Calculated properties

Calculations on one H2 molecule in phosphosilicate glass (PSG) with P:Si = 1:8 (Si32P4O74 model) (transition-state structure in a ring of 9 Si, 2 P and 11 O atoms at the bottleneck of a single cell, with a closest contact of 1.98 Å (H–O), centered 1.42 Å from the nearest atom in the unperturbed amorphous network) with r²SCAN+rVV10 (remark: the glass is a bond-switching model) yield a harmonic wavenumber of the guest with the glass held still (highest mode) of 4410 cm-1, a harmonic wavenumber of the guest with the glass held still (2nd highest mode) of 750 cm-1, a harmonic wavenumber of the guest with the glass held still (3rd highest mode) of 400 cm-1, a harmonic wavenumber of the guest with the glass held still (4th highest mode) of 380 cm-1 and a harmonic wavenumber of the guest with the glass held still (5th highest mode) of 260 cm-1.
With r²SCAN+rVV10, we obtain for one N2 molecule in a-SiO2 (static, min.-energy site, 1 cell, d(center–nearest atom) = 3.22 Å in pristine glass, min. contact d(N···O) = 3.15 Å) (remark: a learned potential made the glass) a harmonic wavenumber of the guest with the glass held still (highest mode) of 2490 cm-1, a harmonic wavenumber of the guest with the glass held still (2nd highest mode) of 100 cm-1, a harmonic wavenumber of the guest with the glass held still (3rd highest mode) of 80 cm-1, a harmonic wavenumber of the guest with the glass held still (4th highest mode) of 80 cm-1 and a harmonic wavenumber of the guest with the glass held still (5th highest mode) of 60 cm-1.
With r²SCAN+rVV10, we obtain for one HF molecule in amorphous silicon oxycarbide with 9% C and no H (modelled as Si42C10O64) (at one cell's lowest site, centred 2.61 Å from the nearest atom of the undisturbed glass, closest contact H to O 1.69 Å, at rest) (remark: the glass is a bond-switching model; for the intact gas, which may also react with the glass) a harmonic wavenumber of the guest with the glass held still (highest mode) of 3580 cm-1, a harmonic wavenumber of the guest with the glass held still (2nd highest mode) of 760 cm-1, a harmonic wavenumber of the guest with the glass held still (3rd highest mode) of 630 cm-1, a harmonic wavenumber of the guest with the glass held still (4th highest mode) of 190 cm-1, a harmonic wavenumber of the guest with the glass held still (5th highest mode) of 110 cm-1 and a harmonic wavenumber of the guest with the glass held still (6th highest mode) of 60 cm-1.
With r²SCAN+rVV10, we obtain for one CO2 molecule in SiN:H (amorphous, H content 20 at.%, model Si44N62H26) (static, min.-energy site, 1 cell, d(center–nearest atom) = 2.61 Å in pristine glass, min. contact d(O···H) = 2.14 Å) (remark: the glass is a bond-switching model; for the intact gas, which may also react with the glass) a harmonic wavenumber of the guest with the glass held still (highest mode) of 2410 cm-1, a harmonic wavenumber of the guest with the glass held still (2nd highest mode) of 1360 cm-1, a harmonic wavenumber of the guest with the glass held still (3rd highest mode) of 620 cm-1, a harmonic wavenumber of the guest with the glass held still (4th highest mode) of 620 cm-1, a harmonic wavenumber of the guest with the glass held still (5th highest mode) of 110 cm-1 and a harmonic wavenumber of the guest with the glass held still (6th highest mode) of 80 cm-1.